Calculated properties

DFT-PBE predicts that SiS₂ (silicon disulfide) (space group I-42d, #122) (on the lattice of GeS2) has an average nearest-neighbor distance ⟨dNN⟩ of 2.171 Å and an average distance from the Si site to its 4 nearest neighbors of 2.171 Å.
AM05 predicts that GaB₅P₃As₃ (space group P3m1, #156) (+1.5% uniaxial strain along [0001]) has a calculated band gap of 0.00 eV.
SevenNet-0 (machine-learned potential) predicts that Hg2AsCl (space group R3m) has an elastic constant C44 of 3.31 GPa.
DFT-PBEsol gives Cs2PNO6 (space group Pm) (+2% biaxial strain in the (100) plane) a conduction-band effective mass of 1.00 mₑ.
DFT-PBEsol predicts that HfSn₂GeO₈ (space group Pmmm, #47) (+0.8% biaxial strain in the (100) plane) has a calculated band gap of 1.14 eV.
WC predicts that SnIBr (tin(II) bromide iodide) (space group P4/nmm, #129) has a calculated Eg^dir of 1.592 eV.
DFT-PBEsol gives GaAl₃N₄ (space group Pmm2, #25) an atomic volume of 10.1 A^3/atom.
DFT-PBE gives NaMoC₃ (space group Pm-3m, #221) a DOS within ~0.2 eV of EF of 0.683 states/eV per atom.
HSEsol predicts that Pb₅STe₄ (space group I4/mmm, #139) has a calculated band gap of 0.64 eV.
WC gives Co2GeSi (space group P4/mmm) a DOS within ~0.2 eV of EF of 0.572 states/eV per atom, a mean Fermi velocity ⟨vF⟩ of 3.705 10⁵ m/s, a spin polarization near EF of -5.07 % and a largest local magnetic moment (spin contribution) of 0.411 Bohr magnetons.
DFT-PBE predicts that FeNiB₂ (space group Amm2, #38) (+1.2% biaxial strain in the (001) plane) has an atomic volume of 8.1 A^3/atom.
DFT-HSE06 predicts that Rb₂Pd₃Se₄ (space group Fddd, #70) (+0.5% uniaxial strain along [010]) has a calculated Eg^dir of 1.868 eV.
DFT (LDA) predicts that GaZn (space group P4/mmm, #123) (remark: without LO-TO splitting) has an ω_max(Γ) of 132 cm-1.
DFT-PBE gives In₄P₃As (space group Amm2, #38) an atomic volume of 27.2 A^3/atom.
MACE-MPA-0 (machine-learned potential) gives ZrTi₃Si₄ (space group Pm, #6) (remark: without LO-TO splitting) an ω_max(Γ) of 390 cm-1.
DFT-PBEsol predicts that NaCoO2 (space group Pmmn) has a formation energy per atom of -1.26 eV per atom.